Computed values

HSE gives a neutral V$_\text{La}$ center in La$_2$ScFeO$_6$ (space group P$\bar{1}$) (cell size N$_{atoms}$ = 30) (remark: not the ground state) a computed electronic gap between occupied and empty levels of 1.425 eV, a total magnetization of the cell of 12 μB and a largest local magnetic moment (spin contribution) of 3.447 μB.
vdW-DF3-opt2 predicts that YGeS (100) (space group I4/mmm) (5.6 Å thin film) (remark: doubtful: it includes the strain energy of another functional's geometry) has a surface energy per unit area of 1.28 J m-2.
HISS gives a sheet of CaSn2S5 (space group Pmmn) (2 layers) a computed E$_{gap}$ of 2.82 eV.
GGA-PBEsol predicts that SrMgGe (001) (space group Pnma) (16.9 Å thin film) has a work function φ of 2.33 eV.
HLE17 gives MnPd$_4$ (001) (space group I4/m) (5.9 Å thin film) (remark: not the ground state) a work function φ of 5.28 eV.
rev-vdW-DF2 predicts that Ba$_2$CaIn$_2$Sb$_4$ (010) (space group C2/m) (5.1 Å thin film) has an electron affinity (EA) of 3.59 eV.
HISS gives CoPt$_2$O$_6$ (10$\bar{1}$1) (space group P$\bar{3}$1m) (12.0 Å thin film) (remark: doubtful: it includes the strain energy of another functional's geometry) a surface energy per unit area of 0.58 J m-2.
r²SCAN predicts that MoRh2Al (space group P4/mmm) has a density of states within about 0.4 eV of the Fermi energy of 0.417 states/eV per atom.
HSE predicts that HfNb$_2$VC$_4$ (100) (space group I4/mmm) (11.1 Å thin film) has a computed E$_{gap}$ of 0.00 eV.
r²SCAN gives a neutral Hf$_\text{i}$ center in Hf$_5$MoSi$_4$ (space group P4/m) (cell size N$_{atoms}$ = 30) a largest host-atom relaxation distance of 3.024 Å.
PET-OMat-S (machine-learned potential) predicts that Nb$_2$Si (101) (space group I4/mcm) (5.9 Å thin film) has a surface energy per unit area of 2.30 J m-2.
SevenNet-0 (machine-learned potential) gives the (100) surface of CaAg2SiSe4 (space group I222) (3.5 Å film) a surface energy per unit area of 0.17 J m-2.
rVV10 predicts that U$_3$Pd$_3$Sb$_4$ (space group I$\bar{4}$3d) has a largest local magnetic moment (spin contribution) of 1.925 μB.
PBEsol+DMFT predicts that Co$_3$Si (space group P6$_3$/mmc) has a long-time d-shell moment in the paramagnet (maximum over sites) of 0.267 μB and a largest instantaneous d-shell magnetic moment of 1.435 μB.
r²SCAN gives a W$_\text{V}$ center in Bi$_4$V$_2$O$_{11}$ (space group P$\bar{1}$) (on 1 of 4 sublattice sites) a computed max. energy gap near E$_F$ of 1.935 eV and a computed electronic gap between occupied and empty levels of 0.620 eV.
PET-MAD-S 1.6 (machine-learned potential) gives Ag$_4$CuZn$_5$ (space group P4/mmm) an arithmetic mean of the Voigt and Reuss shear moduli of 26.14 GPa, an E$_{VRH}$ of 71.75 GPa, an elastic stiffness constant C$_{11}$ of 105.0 GPa, an elastic stiffness constant C$_{12}$ of 85.01 GPa, an elastic stiffness constant C$_{13}$ of 91.28 GPa and an elastic stiffness constant C$_{33}$ of 98.88 GPa.